{"compound": "YCoIr", "space_group": "Imma", "method": "r2SCAN + SOC", "magnetocrystalline anisotropy constant [MJ/m³]": 1.08, "magnetocrystalline energy [meV per magnetic atom]": 0.34, "magnetic anisotropy field H_K [T]": 6.7, "dimensionless magnetic hardness (κ)": 2.89, "theoretical maximum energy product [kJ/m³]": 32}
{"compound": "TiMn5Al4", "space_group": "P4/mmm, #123", "method": "r2SCAN + SOC", "magnetocrystalline anisotropy constant [MJ/m³]": 0.017, "magnetocrystalline energy [meV per magnetic atom]": 0.0031, "magnetic anisotropy field H_K [T]": 0.037, "dimensionless magnetic hardness (κ)": 0.13, "theoretical maximum energy product [kJ/m³]": 34}
{"compound": "Cr4VTe8", "space_group": "P-3m1, #164", "method": "r2SCAN + SOC", "magnetocrystalline anisotropy constant [MJ/m³]": 0.92, "magnetocrystalline energy [meV per magnetic atom]": 0.38, "magnetic anisotropy field H_K [T]": 4.8, "dimensionless magnetic hardness (κ)": 2.25, "theoretical maximum energy product [kJ/m³]": 45}
{"compound": "Ni5SnTe2", "space_group": "I4/mmm, #139", "method": "r2SCAN + SOC", "magnetocrystalline anisotropy constant [MJ/m³]": -0.036, "magnetocrystalline energy [meV per magnetic atom]": -0.0076}
{"compound": "TaV4Ga3", "space_group": "Immm, #71", "method": "r2SCAN + SOC", "magnetocrystalline anisotropy constant [MJ/m³]": 0.028, "magnetocrystalline energy [meV per magnetic atom]": 0.010}
{"compound": "WMn4Al3", "space_group": "P4/mmm", "method": "r2SCAN + SOC", "magnetocrystalline anisotropy constant [MJ/m³]": -0.31, "magnetocrystalline energy [meV per magnetic atom]": -0.10}
{"compound": "Zr5CoPb3", "space_group": "P63/mcm, #193", "method": "r2SCAN + SOC", "magnetocrystalline anisotropy constant [MJ/m³]": 0.0054, "magnetocrystalline energy [meV per magnetic atom]": 0.0066}
{"compound": "Cr2HfS4", "space_group": "C2/m", "method": "r2SCAN + SOC", "magnetocrystalline anisotropy constant [MJ/m³]": 0.22, "magnetocrystalline energy [meV per magnetic atom]": 0.087, "magnetic anisotropy field H_K [T]": 0.82, "dimensionless magnetic hardness (κ)": 0.79, "theoretical maximum energy product [kJ/m³]": 87}
{"compound": "CuAu-I-type MnIr", "method": "r2SCAN + SOC", "magnetocrystalline anisotropy constant [MJ/m³]": -22.3, "magnetocrystalline energy [meV per magnetic atom]": -3.8}
{"compound": "ZrVBr6", "space_group": "P-31m, #162", "method": "r2SCAN + SOC", "magnetocrystalline anisotropy constant [MJ/m³]": 0.017, "magnetocrystalline energy [meV per magnetic atom]": 0.025}
{"compound": "EuCuTeF", "space_group": "P4/nmm, #129", "method": "r2SCAN + SOC", "magnetocrystalline anisotropy constant [MJ/m³]": -0.44, "magnetocrystalline energy [meV per magnetic atom]": -0.22}
{"compound": "Ca2MgIrO6", "space_group": "C2/m, #12", "method": "r2SCAN + SOC", "magnetocrystalline anisotropy constant [MJ/m³]": 2.74, "magnetocrystalline energy [meV per magnetic atom]": 2.0}
{"compound": "ScFeGa", "space_group": "Imma, #74", "method": "r2SCAN + SOC", "magnetocrystalline anisotropy constant [MJ/m³]": 0.19, "magnetocrystalline energy [meV per magnetic atom]": 0.056, "magnetic anisotropy field H_K [T]": 1.2}
{"compound": "ordered Zr0.5Ti0.5I3", "space_group": "C2/m, #12", "method": "r2SCAN + SOC", "magnetocrystalline anisotropy constant [MJ/m³]": 0.037, "magnetocrystalline energy [meV per magnetic atom]": 0.070}
{"compound": "CrCoNi14", "space_group": "Amm2, #38", "method": "r2SCAN + SOC", "magnetocrystalline anisotropy constant [MJ/m³]": 0.15, "magnetocrystalline energy [meV per magnetic atom]": 0.010, "magnetic anisotropy field H_K [T]": 0.38, "dimensionless magnetic hardness (κ)": 0.44, "theoretical maximum energy product [kJ/m³]": 184}
{"compound": "Mn2Pd9Bi", "space_group": "P4/mmm", "method": "r2SCAN + SOC", "magnetocrystalline anisotropy constant [MJ/m³]": -0.039, "magnetocrystalline energy [meV per magnetic atom]": -0.023}